{"compound": "protolytic elimination of H2 from SiH2I2 + HN(CH3)2 to form SiHI2N(CH3)2 in the gas phase", "method": "ωB97X-D3(BJ)", "entropy change of the reaction at 298 K and 1 bar [J/(mol K)]": -41.9, "ZPE contribution to the enthalpy of reaction [kJ mol⁻¹]": -19.5}
{"compound": "the gas-phase protolysis W(OH)3Cl3 + H2O → W(OH)4Cl2 + HCl", "method": "ωB97X-D3(BJ)", "entropy change of the reaction at 298 K and 1 bar [J/(mol K)]": -3.1, "ZPE contribution to the enthalpy of reaction [kJ mol⁻¹]": -4.4}
{"compound": "metathesis reaction RhCl3 + In(CH3)3 → Rh(CH3)Cl2 + In(CH3)2Cl in the gas phase", "method": "ωB97X-D3(BJ)", "remark": "a ground state's spin is unsure", "entropy change of the reaction at 298 K and 1 bar [J/(mol K)]": 3.7, "ZPE contribution to the enthalpy of reaction [kJ mol⁻¹]": 4.4}
{"compound": "metathesis reaction Zr(C2H5)Cl3 + Zn(C2H5)2 → Zr(C2H5)2Cl2 + Zn(C2H5)Cl in the gas phase", "method": "ωB97X-D3(BJ)", "entropy change of the reaction at 298 K and 1 bar [J/(mol K)]": -13.9, "ZPE contribution to the enthalpy of reaction [kJ mol⁻¹]": -0.2}
{"compound": "the gas-phase silylation Cu(P(CH3)3)(acac) + SiH4 → Cu(P(CH3)3)(SiH3) + Hacac", "system": "Hacac: acetylacetone (enol), acac: acetylacetonate", "method": "ωB97X-D3(BJ)", "entropy change of the reaction at 298 K and 1 bar [J/(mol K)]": 34.9}
{"compound": "oxidative addition CuI(g) + CH4(g) → CuH(CH3)I(g)", "method": "ωB97X-D3(BJ)", "remark": "a species has a lower, rearranged form; a species is a high-lying triplet, not what would really form", "entropy change of the reaction at 298 K and 1 bar [J/(mol K)]": -79.6, "ZPE contribution to the enthalpy of reaction [kJ mol⁻¹]": -16.8}
{"compound": "metathesis reaction HfH3I + AlH3 → HfH4 + AlH2I in the gas phase", "method": "ωB97X-D3(BJ)", "entropy change of the reaction at 298 K and 1 bar [J/(mol K)]": -1.8, "ZPE contribution to the enthalpy of reaction [kJ mol⁻¹]": 0.0}
{"compound": "metathesis reaction MoO2Br2 + TiCl4 → MoO2BrCl + TiBrCl3 in the gas phase", "method": "ωB97X-D3(BJ)", "entropy change of the reaction at 298 K and 1 bar [J/(mol K)]": 17.1, "ZPE contribution to the enthalpy of reaction [kJ mol⁻¹]": 0.1}